Computed values

compound, space group, method, remark, net magnetic moment [μB/atom]
orthorhombic TlPbTeI, "Ama2, No. 40", r2SCAN+rVV10, -, 0.00
ScMgIrPt, F-43m, DFT (r2SCAN), -, 0.00
orthorhombic potassium metastannate (K2SnO3), "Pnma, No. 62", DFT (r2SCAN), -, 0.00
cubic ScMnFe4, "F-43m, No. 216", DFT (r2SCAN), -, 2.16
Li4Sr3Mg13P4, P4/nmm, DFT (r2SCAN), -, 0.00
tetragonal CeTi2Si2, "I4/mmm, No. 139", DFT (PBE), -, 0.00
hexagonal actinium mononitride (AcN), "P63mc, No. 186", hybrid DFT (HSE06), -, 0.00
orthorhombic YThB4C2, "Pmm2, No. 25", DFT (PBEsol), -, 0.00
rhombohedral LiH3F4, "R3, No. 146", DFT (r2SCAN), -, 0.00
Ti3HgN, Pm-3m, DFT (r2SCAN), the magnetic order is undecided, 0.29
cubic TlRaCoF6, "F-43m, No. 216", r2SCAN+U, -, 0.00
cubic HfRe2, "Fd-3m, No. 227", DFT (r2SCAN), -, 0.00
PtIr2(NH3)10Cl10, C2/m, r2SCAN+D4, -, 0.00
orthorhombic dicesium selenide (Cs2Se), "Pnma, No. 62", r2SCAN+rVV10, -, 0.00
V3IrB4, I-4m2, DFT (r2SCAN), -, 0.00
NbRhSb, P63mc, DFT (r2SCAN), -, 0.00
orthorhombic cesium dibromoiodate(I) (CsIBr2), "Cmcm, No. 63", r2SCAN+rVV10, -, 0.00
hexagonal BaPt, "P63/mmc, No. 194", DFT (r2SCAN), -, 0.00
BaPd2Si2, P4/nmm, DFT (r2SCAN), -, 0.00
tetragonal BaLaIn2, "I4/mmm, No. 139", DFT (r2SCAN), -, 0.00
rhombohedral TlZrS2, "R-3m, No. 166", DFT (PBEsol), -, 0.00
trigonal KIrTe2, "P-3m1, No. 164", DFT (r2SCAN), -, 0.00
orthorhombic dihydrogen monoxide (H2O), "Ibam, No. 72", r2SCAN+rVV10, -, 0.00
orthorhombic cadmium diarsenide (CdAs2), "Pna21, No. 33", r2SCAN+D4, -, 0.00
tetragonal Ac2CdO4, "P42/nmc, No. 137", DFT (r2SCAN), -, 0.00
tetragonal ordered Sr0.5Ca0.5Cu2As2, "P4mm, No. 99", DFT (r2SCAN), -, 0.00
tetragonal La2Rh3Cd4O2, "I4/mmm, No. 139", DFT (r2SCAN), -, 0.00
Mo2O6·H2O, Cmc21, r2SCAN+rVV10, -, 0.00
orthorhombic K2Ga2As2O7, "Imm2, No. 44", r2SCAN+rVV10, -, 0.00
orthorhombic SrSb2O2(CO3)2, "Ccc2, No. 37", DFT (PBEsol), -, 0.00
trigonal Sn3SeS2, "P3, No. 143", DFT (r2SCAN), -, 0.00
monoclinic NbS2Br2, "C2/m, No. 12", r2SCAN+D4, -, 0.00